Simulation summary

Rb2LiIrCl6 [I4/m] | HSE06 | computed smallest direct gap 2.997 eV | shear modulus (Hill average) 10.47 GPa | Young's modulus (Hill average) 27.49 GPa | elastic constant C11 42.13 GPa | elastic constant C12 11.14 GPa | elastic constant C13 20.63 GPa
K2NaBi [F-43m] | PBEsol (remark: doubtful: the gap is so narrow that the bands may be crossed or inverted) | computed smallest direct gap 0.127 eV
NaCaLaBr6 [P3] | SCAN | computed smallest direct gap 3.835 eV
CdZn3SeTe3 [Amm2] | HSE06 | computed smallest direct gap 1.193 eV
BaSb2B2O7 [R32] | LDA | computed smallest direct gap 3.057 eV
rhombohedral Al4C3 [R-3m] | r²SCAN | computed smallest direct gap 2.402 eV
KHg2InSe4 [I222] | HSE06 | computed smallest direct gap 2.409 eV | hole mass (harmonic mean over directions) 1.351 m_e | shear modulus (Hill average) 7.65 GPa | Young's modulus (Hill average) 19.63 GPa | Poisson's ratio (Hill average) 0.283 | longitudinal speed of sound in a polycrystal 2.131 km/s
Cs2MgH4 [I4/mmm], +1.6% [100] uniaxial strain | HSE06 | computed smallest direct gap 4.174 eV | energy relative to the unstrained cell 0.477 meV/atom | uniaxial stress, positive in tension 0.477 GPa
B2PN [R3m] | QSGW | computed smallest direct gap 2.740 eV
FrK3I4 [Cmmm] | HISS+SOC | computed smallest direct gap 4.687 eV | hole mass (harmonic mean over directions) 1.047 m_e | shear modulus (Hill average) 5.39 GPa | Young's modulus (Hill average) 13.84 GPa | Poisson's ratio (Hill average) 0.284 | longitudinal speed of sound in a polycrystal 2.238 km/s
alpha-Bi2O3 [P21/c], +0.8% biaxial strain in the (001) plane | r²SCAN | computed smallest direct gap 2.992 eV; vs experimental value: unstrained Bi2O3 (β, tetragonal, P-421c): band gap 2.58 eV
Ga3AlAs3P [R3m] | evGW0@r2SCAN | computed smallest direct gap 1.923 eV